We ran DFT-r2SCAN on Sc2Al2GeO8 (space group C2/m) and found that its directionally averaged hole effective mass (harmonic mean) is 1.736 m_0 and its largest normal-mode wavenumber at the simulation cell's Brillouin-zone center is 789.8 1/cm.

We ran DFT-r2SCAN on CsBeAs (space group P6₃/mmc, hexagonal) and found that its directionally averaged hole effective mass (harmonic mean) is 0.340 m_0 and its relative energy vs. the C2/m polymorph is 118.5 meV atom⁻¹.

We ran GLLB-SC on BeZnTeS (space group Cm, monoclinic) (remark: doubtful) and found that its directionally averaged hole effective mass (harmonic mean) is 0.349 m_0.

We ran DFT-PBEsol on SrGeF₆ (space group Fm3̄m, cubic) (remark: doubtful: two programs disagree under PBEsol) and found that its directionally averaged hole effective mass (harmonic mean) is 6.215 m_0.

We ran rVV10 on AsSBr (space group P1̄, triclinic) and found that its directionally averaged hole effective mass (harmonic mean) is 1.008 m_0.

We ran DFT-r2SCAN on LaCN₂I (space group P2₁/m, monoclinic) (remark: doubtful) and found that its directionally averaged hole effective mass (harmonic mean) is 0.628 m_0.

When K₂ThI₅Br (space group Cm, monoclinic) is calculated with HSE06+D3(BJ), the directionally averaged hole effective mass (harmonic mean) is 0.991 m_0 and the largest normal-mode wavenumber at the simulation cell's Brillouin-zone center is 175.5 1/cm.

We ran TM on CsHSe (space group I4mm, tetragonal) (remark: doubtful) and found that its directionally averaged hole effective mass (harmonic mean) is 1.194 m_0.